At the rVV10 level, a neutral arsenic antisite on the sulfur site (As$_\text{S}$) (site 1 of 2) in monoclinic AgSAsO (P2$_1$) (pure-element reservoirs, 32-atom supercell) (remark: doubtful: it includes the strain energy of another functional's geometry) shows a formation enthalpy of 1.43 eV.
At the HSE06 level, a neutral silicon-site vacancy (V$_\text{Si}$) (site 3 of 5) in triclinic Ge$_{10}$Si$_5$C (P1) (pure-element reservoirs, 32-atom supercell) (remark: doubtful: it includes the strain energy of another functional's geometry) shows a formation enthalpy of 2.68 eV.
According to PBEsol+D3(BJ), a neutral potassium-site vacancy (V$_\text{K}$) in tetragonal KAgF$_4$ (potassium tetrafluoroargentate) (I4/mcm) (pure-element reservoirs, 24-atom supercell) (remark: doubtful: it includes the strain energy of another functional's geometry) has a formation enthalpy of 7.18 eV.
According to PET-OMAD-S (machine-learned potential), a neutral zinc-site vacancy (V$_\text{Zn}$) (site 2 of 3) in trigonal Cd$_5$Zn$_3$S$_8$ (P3m1) (pure-element reservoirs, 48-atom supercell) has a formation enthalpy of 3.99 eV.